[transition-state theory with Eckart tunneling on PW6B95-D3(BJ)//ωB97X-D3(BJ)] the gas-phase reaction Al(CH3CH(CH3)O)(CH3)2 + Si(OH)(NH2)3 → Al(CH3CH(CH3)O)(OSi(NH2)3)(CH3) + CH4, second reactant: a molecular model of a silanol on nitride; surface modeled: silicon nitride (remark: not checked against measurements; overstated, as the saddle lies below the reactants): log10 of the rate constant in cm³ molecule⁻¹ s⁻¹ (100 °C, high-pressure limit) = -13.4, log10 of the rate constant in cm³ molecule⁻¹ s⁻¹ (200 °C, high-pressure limit) = -14.2, log10 of the rate constant in cm³ molecule⁻¹ s⁻¹ (300 °C, high-pressure limit) = -14.7, log10 of the rate constant in cm³ molecule⁻¹ s⁻¹ (400 °C, high-pressure limit) = -15.0